- Ag4NiAu [P4/mmm, #123]: HSE06 lowest optical phonon at the zone centre (negative if imaginary) 51.57 cm⁻¹
- MoZnAl2 [I-4m2, #119]: optPBE-vdW volume 14.9 Å³ per atom
- MgLaY [I4mm]: SOGGA energy of formation -0.05 eV per atom
- cubic ZrAl3, at 3 GPa: r2SCAN (remark: without LO-TO splitting) top optical phonon 348 cm⁻¹